First-principles data

When La2PtS (#166) is calculated with r²SCAN, the density is 7.706 g/cm³, the mean distance to the nearest neighbour is 2.989 Å, the lattice constant a is 4.153 Å, the lattice constant c is 21.86 Å and the mean distance from the S site to its 6 nearest neighbours is 3.057 Å.
We ran EAM (force field) on TiTaWPt (#216) and found that its shear modulus (Hill average) is 60.87 GPa, its Young's modulus (Hill average) is 165.8 GPa, its elastic constant C11 is 244.9 GPa, its elastic constant C12 is 178.2 GPa, its elastic constant C44 is 90.96 GPa and its Poisson's ratio (Hill average) is 0.362.
We ran r²SCAN+SOC on Y3GaN (#221) (uniaxial [001] strain of +1.6%, laterally clamped) and found that its density of states within about 0.2 eV of the Fermi level is 0.376 states/eV per atom, its energy relative to the unstrained cell is 3.257 meV/atom and its uniaxial stress, positive in tension is 2.993 GPa.
When CdZnS2 (R3m) (-2.4% uniaxial strain along [0001], other dimensions held) is calculated with AM05, the energy relative to the unstrained cell is 5.048 meV/atom and the uniaxial stress, positive in tension is -3.060 GPa.
We ran r²SCAN on Heusler Ni2MgSb (remark: without LO-TO splitting) and found that its top optical phonon is 282 cm⁻¹.
When Mg2KInS4 (#121) is calculated with r²SCAN+D4, the static permittivity is 7.6.
When Ba2SbAsO6 (#225) is calculated with LDA (remark: doubtful: the cell and its end members may not have kept one structure), the energy of mixing from BaSbO3 and BaAsO3 in the R-3 structure is 5.087 meV/atom.
We ran HSE on Nb2Al3 (#43) and found that its theoretical band gap is 0.00 eV.
When GaAl6Sb7 (#160) is calculated with r²SCAN, the energy of formation is -0.26 eV per atom.
We ran PET-OMAD-S+D3(BJ) (machine-learned potential) on H2AlCl5 (#1) (remark: without LO-TO splitting) and found that its top optical phonon is 2566 cm⁻¹.
When KScS2 (P-3m1) is calculated with BEEF-vdW, the bulk modulus is 47 GPa.
When Ga4AsSb3 (I-42m) is calculated with r²SCAN, the theoretical smallest direct gap is 0.499 eV. As measured, GaAs0.25Sb0.75 (alloy, F-43m) has a band gap of 0.68 eV (polycrystal, 300 K, optical).
When Pd6Ge2Si (#189) is calculated with MACE-MPA-0 (machine-learned potential), the elastic constant C44 is 73.78 GPa, the Poisson's ratio (Hill average) is 0.357, the longitudinal speed of sound in a polycrystal is 4.784 km/s, the transverse speed of sound in a polycrystal is 2.253 km/s and the elastic Debye temperature is 305.6 K.
We ran TASK on NaInSiO4 (I-4) (remark: doubtful) and found that its hole mass (harmonic mean over directions) is 5.685 m_e.
When Ta2NbSb (#40) is calculated with GGA-PBEsol, the lowest optical phonon at the zone centre (negative if imaginary) is 93.28 cm⁻¹, the electron-phonon coupling constant λ is 0.302 and the electrons' mean free path at 300 K is 6.217 nm.
We ran SevenNet-l3i5 (machine-learned potential) on Au2Ni4In2BC (#139) and found that its volume is 14.0 Å³ per atom.
When Sr3La3P3TeSe2 (Cm) is calculated with SevenNet-l3i5 (machine-learned potential), the energy of formation is -1.71 eV per atom.
When B4P3Sb (#38) (-0.75% strain applied along the [100] axis) is calculated with WC, the theoretical band gap is 0.29 eV.
We ran r²SCAN on HgGa2Se2 (R-3m) and found that its energy of formation is -0.52 eV per atom.
We ran GGA-PBEsol on CaMgSeS (Amm2) and found that its volume is 23.4 Å³ per atom.
When Sr2PtI (#11) is calculated with GGA-PBEsol, the theoretical band gap is 0.00 eV.
We ran HISS on HfMoS3Te (#156) (keeping the TiMoS3Te lattice) and found that its theoretical band gap is 0.00 eV.
We ran GGA-PBEsol on CsNaZn2Sb2 (#164) and found that its energy of formation is -0.33 eV per atom.
We ran r²SCAN on Ca6SnO8 (#225) (remark: without LO-TO splitting) and found that its top optical phonon is 544 cm⁻¹.